With r2SCAN meta-GGA, we obtain for the point defect Li_Mg (site 2 of 3) in Mg5Sb [Cmmm] (1 in every 30 substituted) a lattice parameter along the a axis of 4.404 Å, a length of lattice vector b of 14.00 Å, a unit cell dimension c of 4.374 Å, an average bond length at the dopant site (12 nearest neighbors) of 3.146 Å and a relative change in volume per atom of -0.410 %.